With DFT (LDA), we obtain for iridium a DOS within ~0.2 eV of EF of 0.878 states/eV per atom and an average electron speed at the Fermi level of 8.220 10⁵ m/s. With DFT (r2SCAN), we obtain for Sr2PtNi3 in R-3m, no. 166 a DOS within ~0.2 eV of EF of 0.816 states/eV per atom. With hybrid DFT (HSE06), we obtain for Hf2AlN MAX phase in P63/mmc a DOS within ~0.2 eV of EF of 0.307 states/eV per atom. Calculations on BaScO3 in Pm-3m, no. 221 with vdW-DF-cx yield a DOS within ~0.2 eV of EF of 1.067 states/eV per atom. With DFT-PBEsol, we obtain for Nb2Sn in Cmmm, no. 65 (cell parameters taken from Hf2Sn) a DOS within ~0.2 eV of EF of 0.715 states/eV per atom. Calculations on Sr2Pt2In in Immm with OFR2 yield a DOS within ~0.2 eV of EF of 0.549 states/eV per atom. With r2SCAN-L, we obtain for SnPtS3Te in P3m1 a DOS within ~0.2 eV of EF of 0.255 states/eV per atom. Calculations on Pd2AsTe in P-6m2 with HISS yield a DOS within ~0.2 eV of EF of 0.441 states/eV per atom and an average electron speed at the Fermi level of 6.921 10⁵ m/s. Calculations on BaCuAlSi2 in I-4m2 with hybrid DFT (HSE06) yield a DOS within ~0.2 eV of EF of 0.166 states/eV per atom. With DFT (r2SCAN), we obtain for Ti2TaAl5 in I4/mmm a DOS within ~0.2 eV of EF of 0.569 states/eV per atom, a Voigt–Reuss–Hill shear modulus of 84.41 GPa, a VRH Young's modulus of 208.4 GPa, a second-order elastic constant C11 of 203.2 GPa, a second-order elastic constant C12 of 103.7 GPa and a second-order elastic constant C13 of 86.48 GPa. With DFT (r2SCAN), we obtain for SrAgZn in P4/nmm, no. 129 a DOS within ~0.2 eV of EF of 0.559 states/eV per atom, an orientationally averaged unscreened plasma frequency of 4.786 eV, a basal-plane Drude plasma energy ħω_p of 5.503 eV, a c-axis Drude plasma frequency of 2.853 eV, a direction-averaged resistivity scaling figure of merit (ρ0λ) of 15.22 10⁻¹⁶ Ω m² and a basal-plane ρλ of 11.77 10⁻¹⁶ Ω m². Calculations on TiNbCuAl3 in R3m, no. 160 with hybrid DFT (HSE06) yield a DOS within ~0.2 eV of EF of 0.377 states/eV per atom. With DFT (LDA), we obtain for TaV2SiC4 in P3m1, no. 156 a DOS within ~0.2 eV of EF of 0.638 states/eV per atom. With AM05, we obtain for LaYS2 in R3m, no. 160 a DOS within ~0.2 eV of EF of 0.275 states/eV per atom and an average electron speed at the Fermi level of 4.110 10⁵ m/s. Calculations on Pt5Pd in Cmmm, no. 65 with DFT (LDA) yield a DOS within ~0.2 eV of EF of 1.737 states/eV per atom. Calculations on Ti4In2CO in P-3m1, no. 164 with DFT (r2SCAN) yield a DOS within ~0.2 eV of EF of 0.506 states/eV per atom.